DFT results

According to r²SCAN+rVV10, a neutral Ni vacancy in La2Ni2Ga (space group Cmmm) (30-atom cell) has a near-Fermi-level density of states (DOS, window half-width ≈ 0.4 eV) of 0.753 states/eV per atom.
At the PET-OMat-S (machine-learned potential) level, BaPt₂P₃ (space group P2₁/c, #14) shows an atomic volume of 23.1 Å^3/atom.
According to r²SCAN, the (10-10) surface of MgCeCu2 (space group P63/mmc) (3.9 Å film) has a near-Fermi-level density of states (DOS, window half-width ≈ 0.2 eV) of 3.968 states/eV per atom.
At the r²SCAN+SOC level, Hf₅PtZn₄ (space group P4/mmm, #123) shows a near-Fermi-level density of states (DOS, window half-width ≈ 0.4 eV) of 0.515 states/eV per atom.
At the r²SCAN+rVV10 level, CsK₂OsO₄(100) (space group I4̄m2, #119) (slab thickness = 16.0 Å) (remark: doubtful: it includes the strain energy of another functional's geometry) shows a surface energy σ of 0.47 J/m2.
At the r²SCAN level, magnesium on a lattice site (Mg_{Si}) in Si (space group Ia3̄, #206) (substitution level 1/64) shows an a-axis lattice constant of 6.656 Å, an average distance from the dopant site to its 4 nearest neighbors of 2.621 Å and a per-atom volume change ΔV/V0 of 0.408 %.
According to PBEsol+SOC, MgMnTeO₆ (space group P312, #149) (remark: not the ground state) has a largest local magnetic moment (spin contribution) of 2.653 Bohr magnetons and a maximum magnitude of the site-projected orbital moment of 0.020 Bohr magnetons.
According to DD-PBE0, a neutral sulfur-site vacancy (V_{S}) in eldfellite (NaFeS₂O₈) (supercell size: 36 atoms) (remark: not the ground state) has a calculated widest DOS gap near the Fermi level EF of 3.483 eV, a calculated energy of the lowest unoccupied state relative to the highest occupied state of 3.483 eV, a total spin magnetic moment of the cell of 15 Bohr magnetons and a largest local magnetic moment (spin contribution) of 4.196 Bohr magnetons.
According to HSEsol, Sc₆GeTe₅ (space group C2/m, #12) has a calculated Eg of 0.00 eV.
According to r²SCAN, neutral antisite aluminum on the magnesium sublattice (Al_{Mg}) in MgSc₂Al₉ (space group P4/mmm, #123) (supercell size: 48 atoms) has a mean radial displacement of the defect's first coordination shell (positive outward) of -0.035 Å and a max. displacement of host atoms of 0.039 Å.
At the PBEsol level, Hf₂Rh₂Au(101) (space group P4/mbm, #127) (slab thickness = 10.3 Å) (remark: doubtful) shows a near-Fermi-level density of states (DOS, window half-width ≈ 0.2 eV) of 0.638 states/eV per atom.
At the r²SCAN level, Ti2W10AlCu3 (space group Fmm2) shows a near-Fermi-level density of states (DOS, window half-width ≈ 0.4 eV) of 0.913 states/eV per atom and a formation energy referenced to the P4̄m2 phases of TiW₅Al₂ and TiW₅Cu₂ of 12.61 meV atom⁻¹.
According to r²SCAN, sulfur incorporated on the nitrogen sublattice (S_{N}) in ordered Hf₁.₅Zr₁.₅C₂N (space group P3̄m1, #164) (substitution level 1/6) has an a-axis lattice constant of 3.307 Å, a c-axis length of 16.23 Å, an average distance from the dopant site to its 6 nearest neighbors of 2.527 Å and a per-atom volume change ΔV/V0 of 2.575 %.
At the r²SCAN level, Mg₃La₄Co₂(110) (space group P2/m, #10) (slab thickness = 6.6 Å) shows a surface energy σ of 0.94 J/m2.
According to r²SCAN+D4, ordered In₀.₄Ga₀.₂Al₀.₄As(010) (space group Imm2, #44) (slab thickness = 8.3 Å) has a calculated smallest direct gap of 1.533 eV.
According to PBEsol, a neutral Zn-on-Ga antisite in Zr2ZnGa3 (space group R-3m) (24-atom cell, from the pure elements) has an E_form of 0.24 eV.